Simulation summary

Crystal  System  Theory  Remark  Result
bcc Mo Σ9 (114)[1-10] symmetrical tilt grain boundary containing Ni  substituted for Mo, areal solute concentration 1.19 atoms/nm²  DFT (r2SCAN)  -  min. Ni-Mo interatomic distance, d_min 2.45 Å; q_Bader(Ni solute) -0.77 e; extra boundary-normal displacement of the grains compared with the clean boundary (positive = expansion) -0.09 Å
clean Pt(111)  ordered monolayer of the thiol C12H26S (R-SH → RS* + ½ H2, R = dodecyl), grafting density 4.28 molecules/nm², 2 per simulation cell  rev-vdW-DF2  this kind of calculation missed its lab check  adlayer thickness from the outermost atom of the uncoated surface to that of the adsorbates, disregarding hydrogen 13.7 Å
second transition state (TS2) for breaking the Si-N bond of the Si3N4 model cluster Si(NHSiH3)3-NH2 with H3PO4 in water  3 further explicit waters, etchant at 1 mol/L, associative path; at this point: H transfer  B3LYP-D4/C-PCM  -  Si–N(leaving group) distance 2.043 Å; modulus of the imaginary frequency ωi 927 cm^-1
non-crystalline Si2N2O  reaction Si-N + H2O → Si-OH + H-N of one molecule with one Si-N bond, post-reaction structure, one 1.79 Å bond selected for a low transition state, 4 N on the attacked Si, 3 Si on the leaving N, angles to that bond at N of 93° and 156°  r2SCAN+rVV10  a learned potential made the glass  internuclear distance r between the attacked silicon and the leaving nitrogen 2.68 Å; Si(attacked)–O(molecule) distance 1.64 Å; distance between the O of the molecule and the transferred H 3.41 Å; distance between the leaving-group nitrogen and the transferring hydrogen 1.03 Å
gaseous TaH5  name: tantalum pentahydride  r2SCAN-D4//ωB97X-D3(BJ)  not checked against measurements  IP_vert 10.73 eV; adiabatic ionization energy (rearranged cation) 8.49 eV; VEA 1.10 eV; adiabatic electron affinity 1.33 eV; anion vertical electron detachment energy (VEDE) 1.63 eV
isolated system of one neutral antimony atom and one neutral cesium atom  lowest-energy electronic solution found, head-on encounter, energy as ECM  scalar-relativistic MP2  not checked against measurements  minimum interatomic separation R_min in a collision at 1000 eV 0.749 Å; minimum interatomic separation R_min in a collision at 3000 eV 0.536 Å
gas-phase DEA reaction e⁻ + CO → C + O⁻  -  r2SCAN-D4//ωB97X-D3(BJ)  not checked against measurements  0 K thermochemical limit for the reaction 9.43 eV
amorphous In-Zn oxide (In:Zn = 5:1)  O atom (bonded to 3 In and 1 Zn; 3.88 Å from the defect) at an O vacancy (charge +2; the missing O was bonded to 4 In and 1 Zn; nearest metals Zn at 2.2 Å, In at 2.5 Å, In at 2.6 Å, In at 2.7 Å and In at 2.8 Å)  LAK on r2SCAN geometries  such values missed their lab check; a learned potential made the glass  C_Q (e²qQ/h) of ¹⁷O -1.80 MHz
two-step thermal ALD of Ru on Ru(0001) with a Ru(ethylbenzene)(1,3-CHD) half-cycle followed by the HCHO half-cycle  doses: 10 Pa for 2 s then 100 Pa for 10 s, with 5 s purges, PhEt: ethylbenzene, chd: 1,3-cyclohexadiene  a mean-field microkinetic model on rev-vdW-DF2 (worse than guessing on published processes)  this model missed its lab check; the model has no sink for the precursor's carbon, so any that stays limits growth; no growth of Ru, with solid C favoured; that may be false, as this functional puts deposition too far uphill; not yet steady  net Ru deposition per ALD cycle at 100 °C 0.016 atoms/nm²
added oxygen atom in amorphous Ru37Ta37N26  in one cell, at the highest saddle of the easiest endless path, with nearby atoms Ta 1.97, Ta 1.97, Ru 2.18 Å away  DFT (r2SCAN)  a learned potential made the glass  imaginary vibrational frequency of O in the fixed host (lowest of three modes) 190 cm⁻¹; vibrational wavenumber of O in the frozen host (intermediate of three modes) 388 cm^-1; vibration frequency of the stiffest of the three oxygen modes in a static host 694 cm^-1
bare Co(0001)  ordered monolayer of the amine C8H19N (R-NH2 → RNH2*, R = octyl), 4.76 molecules per nm², 1 per cell  BEEF-vdW on rev-vdW-DF2 geometries  this kind of calculation missed its lab check; such changes were mostly too negative  overlayer-induced change in work function ΔW -2.90 eV
freestanding HfO2 membrane with (111) faces and 5 cation layers, derived from the monoclinic P21/c polymorph  surface cell: 1 × 2, adsorbates: none  r2SCAN+rVV10  not checked against measurements; the k-mesh can miss a band edge  mean ionization potential (IP) of the top and bottom surfaces 7.18 eV; χ (mean of both faces) 2.63 eV; computed band-gap energy (counting any surface states) 4.54 eV